{"compound": "Zr5Al3B", "space_group": "P63/mcm", "method": "DFT (r2SCAN)", "ΔEf [eV/atom]": -0.52}
{"compound": "MnCl₂", "space_group": "#2", "method": "r2SCAN+U", "ΔEf [eV/atom]": -1.62, "experiment": "MnCl2 (CdI2 type): formation enthalpy = -481 kJ/mol"}
{"compound": "YPdSi", "space_group": "#129", "method": "DFT (r2SCAN)", "ΔEf [eV/atom]": -0.89}
{"compound": "CuBeAs", "space_group": "F-43m", "method": "DFT (r2SCAN)", "ΔEf [eV/atom]": 0.03}
{"compound": "Mg₅Be₃B₁₂", "space_group": "#10", "method": "DFT (PBE)", "ΔEf [eV/atom]": -0.07}
{"compound": "TlVMo3S8", "space_group": "R-3m", "method": "DFT (r2SCAN)", "ΔEf [eV/atom]": -0.97}
{"compound": "FePdOCl₃", "space_group": "#6", "method": "r2SCAN+U+rVV10", "ΔEf [eV/atom]": -0.90}
{"compound": "ThMnNi₄", "space_group": "#187", "method": "DFT (r2SCAN)", "ΔEf [eV/atom]": -0.31}
{"compound": "Ca₂CuZn₂Sb₃", "space_group": "#194", "method": "hybrid DFT (HSE06)", "ΔEf [eV/atom]": -0.66}
{"compound": "Li3RhO3", "space_group": "P1", "method": "DFT (r2SCAN)", "ΔEf [eV/atom]": -1.65}
{"compound": "Cu(OH)F", "space_group": "#14", "method": "PBE0", "ΔEf [eV/atom]": -1.34}
{"compound": "Mn₆Fe₃Sb₈", "space_group": "#5", "method": "DFT (r2SCAN)", "ΔEf [eV/atom]": -0.08}